Calculated properties

trigonal Be$_3$Cd$_3$SeTe$_5$ (space group P3m1, no. 156) by MACE-MPA-0 (machine-learned potential) => bulk modulus K 49 GPa
SrRuO3 (space group P63mc), at 5 GPa by GGA-PBEsol => mean density of states in a window of roughly ±0.2 eV centred on E$_F$ 0.656 states/eV per atom
tetragonal La$_3$Mg$_4$Sc (space group P4/mmm, no. 123) by SevenNet-l3i5 (machine-learned potential) => c$_{44}$ 22.36 GPa, VRH Poisson's ratio 0.380
trigonal HfNbCGe (space group P$\bar{3}$m1, no. 164), biaxial ε$_∥$ = -2.4%, (11$\bar{2}$0) plane by GGA-PBEsol => mean density of states in a window of roughly ±0.2 eV centred on E$_F$ 0.367 states/eV per atom, strain energy per atom 18.34 meV atom⁻¹, average in-plane normal stress (+ tensile, − compressive) -8.224 GPa
trigonal Cu$_7$Ag$_2$ (space group P$\bar{3}$1m, no. 162), +1.5% [0001]/[1$\bar{1}$00] shear strain by HSE06 => theoretical band gap E$_g$ 0.0 eV
ZrTiVN3 (space group P3m1), -4.5% biaxial strain in the (11-20) plane by GGA-PBEsol => mean density of states in a window of roughly ±0.2 eV centred on E$_F$ 0.541 states/eV per atom, strain energy per atom 75.47 meV atom⁻¹, average in-plane normal stress (+ tensile, − compressive) -28.02 GPa
hexagonal Fe$_3$AlGe$_2$ (space group P6/mmm, no. 191), ferromagnetic by r²SCAN (remark: doubtful) => formation energy per atom -0.1 eV atom⁻¹
monoclinic CuAgMgSiSe$_2$Te$_2$ (space group C2, no. 5) by r²SCAN => formation energy per atom -0.5 eV atom⁻¹
tetragonal Ti$_3$Co$_4$ (space group I4/mmm, no. 139) by r²SCAN => mean density of states in a window of roughly ±0.2 eV centred on E$_F$ 0.595 states/eV per atom, DOS spin polarization near E$_F$ -12.03 %, Voigt–Reuss–Hill shear modulus 87.67 GPa, aggregate Young's modulus Y (VRH) 221.5 GPa, c$_{11}$ 259.5 GPa, c$_{12}$ 105.9 GPa
tetragonal V$_5$W$_2$Cr (space group I4/mmm, no. 139), 12 GPa by WC => mean density of states in a window of roughly ±0.2 eV centred on E$_F$ 1.054 states/eV per atom
rhombohedral MgSc$_2$SiO$_6$ (space group R$\bar{3}$, no. 148) by HSE06 => electron effective mass m* 1.62 m0
orthorhombic CdSnZn$_2$Te$_4$ (space group Aem2, no. 39) by r²SCAN => theoretical band gap E$_g$ 0.5 eV